Computed values

We ran r²SCAN on Al₃Cu₃Ni₂ [No. 189] and found that its lattice parameter a is 6.490 Å and its cell parameter along the c axis is 2.702 Å.

We ran vdW-DF2 on a neutral La interstitial (Laᵢ) in AgNiLa₂ [No. 11] (32-atom cell, from the pure elements) (remark: doubtful: it includes the strain energy of another functional's geometry) and found that its E_form is 3.06 eV.

When an Au₂Ba₈P(100) slab [No. 12] (6.6 Å film) is calculated with GGA-PBEsol, the surface energy per unit area is 0.36 J m⁻².

We ran r²SCAN on TaLaSr₂O₆ [No. 12] and found that its elastic Debye temperature θ_D is 371.7 K.

When Ga₄Cu₂P₂SeS₃ [No. 5] is calculated with HSE, the calculated electronic band gap is 1.48 eV.

When InRh₂Ba [No. 194] is calculated with PET-OMat-S (machine-learned potential), the average volume per atom is 26.8 Å³/atom.

When Nb-site Hf (Hf_Nb) in NbTaK₂O₆ [No. 107] (1 in 4) is calculated with GGA-PBEsol (remark: doubtful), the total spin magnetic moment of the cell is 0.426 Bohr magnetons and the maximum site-projected spin moment is 0.022 Bohr magnetons.

When a Sr₈N₄O(001) slab [No. 216] (10.8 Å film) is calculated with mBEEF (remark: doubtful: it includes the strain energy of another functional's geometry), the surface energy per unit area is 0.44 J m⁻².

When an Ir₅Ru(100) slab [No. 65] (3.8 Å film) is calculated with LDA, the electronic density of states near the Fermi level (within about 0.2 eV) is 1.963 states/eV per atom.

We ran MACE-MPA-0+D3(BJ) (machine-learned potential) on the neutral P vacancy (V_P) in In₄PAs₂Sb [No. 111] (32-atom cell, from the pure elements) and found that its E_form is 1.28 eV.

When Na substituting for Sn in SnS2 [I41/amd] (1 in 8) is calculated with AM05 (remark: doubtful: it includes the strain energy of another functional's geometry), the substitution energy is 1.28 eV.

We ran sX-LDA on Ti-site Na (Na_Ti) in L12 titanium trialuminide [No. 221] (1 in 8) and found that its electronic density of states near the Fermi level (within about 0.4 eV) is 0.358 states/eV per atom.

When Hf substituting for Sc in Sc4TiAl3 [P4/mmm] (1 in 16) is calculated with r²SCAN, the lattice parameter a is 4.802 Å, the cell parameter along the c axis is 6.856 Å, the average bond length at the dopant site (8 nearest neighbors) is 2.932 Å and the change in cell volume per atom is -0.426 %.

We ran MACE-MPA-0 (machine-learned potential) on a neutral Sc interstitial (Scᵢ) in GaSc₂Y₂N₅ [No. 166] (30-atom cell, from the pure elements) (remark: doubtful: the cell, or its vacuum, may be too small for this result) and found that its E_form is 1.05 eV.

We ran GGA-PBEsol on Si substituting for In (next to 1 As and 3 Sb) in In3Ga2AsSb4 [P1] (1 in 9) (remark: doubtful) and found that its substitution energy is 0.98 eV.

When the neutral Au vacancy (V_Au) (next to 4 Al, 6 Au, 3 Mg and 1 Sc) in Al₂Au₄ScMg [No. 166] (32-atom cell, from the pure elements) is calculated with SevenNet-l3i5 (machine-learned potential), the E_form is 0.69 eV.